W4Mo5 (space group P-3m1, trigonal); PET-MAD-S 1.6 (machine-learned potential); G_H: 98.94 GPa; Young's modulus (Voigt–Reuss–Hill average): 256.7 GPa; second-order elastic constant C11: 342.9 GPa; second-order elastic constant C12: 144.7 GPa; second-order elastic constant C13: 144.9 GPa; second-order elastic constant C33: 343.1 GPa
HfNb3C2N2 (space group Pmmm); PET-MAD-S 1.6 (machine-learned potential); G_H: 136.0 GPa; Young's modulus (Voigt–Reuss–Hill average): 346.7 GPa; polycrystalline Poisson's ratio ν (Hill average): 0.274; polycrystalline longitudinal sound velocity: 6.846 km/s; transverse elastic wave velocity in the polycrystal: 3.818 km/s; Debye temperature (elastic): 563.5 K
Cu3AlCo6W2 (space group I4mm, tetragonal); PET-OMat-S (machine-learned potential); G_H: 81.33 GPa; Young's modulus (Voigt–Reuss–Hill average): 212.6 GPa; highest phonon frequency at q = 0 for the cell used in the calculation: 315.4 cm-1; enthalpy of mixing ΔH_mix from the P4/mmm end members WCo3Al2 and WCo3Cu2: 6.951 meV atom⁻¹; polycrystalline Poisson's ratio ν (Hill average): 0.307; polycrystalline longitudinal sound velocity: 5.199 km/s
GaIn6As7 (space group R3m, rhombohedral); DFT (PBEsol); G_H: 27.39 GPa; Young's modulus (Voigt–Reuss–Hill average): 70.80 GPa; second-order elastic constant C11: 98.02 GPa; second-order elastic constant C12: 38.61 GPa; second-order elastic constant C13: 32.72 GPa; second-order elastic constant C33: 107.2 GPa
W5Ta3 (space group Cmmm, orthorhombic); EAM (force field); G_H: 116.8 GPa; Young's modulus (Voigt–Reuss–Hill average): 304.7 GPa; polycrystalline Poisson's ratio ν (Hill average): 0.305; polycrystalline longitudinal sound velocity: 4.758 km/s; transverse elastic wave velocity in the polycrystal: 2.522 km/s; Debye temperature (elastic): 329.4 K
KFrF2 (space group R-3m, rhombohedral); PET-MAD-S 1.6 (machine-learned potential); G_H: 10.75 GPa; Young's modulus (Voigt–Reuss–Hill average): 28.52 GPa; second-order elastic constant C11: 43.55 GPa; second-order elastic constant C12: 18.85 GPa; second-order elastic constant C13: 21.90 GPa; second-order elastic constant C33: 35.01 GPa
TiCd6O8 (space group Fm-3m, cubic); SevenNet-0 (machine-learned potential); G_H: 36.89 GPa; Young's modulus (Voigt–Reuss–Hill average): 100.8 GPa; second-order elastic constant C11: 167.4 GPa; second-order elastic constant C12: 104.2 GPa; second-order elastic constant C44: 40.87 GPa; polycrystalline Poisson's ratio ν (Hill average): 0.366
Zr3Hf3As3PN2 (space group Cm, monoclinic); PET-OMAD-S (machine-learned potential); G_H: 95.44 GPa; Young's modulus (Voigt–Reuss–Hill average): 237.2 GPa; highest phonon frequency at q = 0 for the cell used in the calculation: 448.9 cm-1; enthalpy of mixing ΔH_mix from the R3m end members HfZrAsP and HfZrAsN: 47.60 meV atom⁻¹; polycrystalline Poisson's ratio ν (Hill average): 0.243; polycrystalline longitudinal sound velocity: 5.522 km/s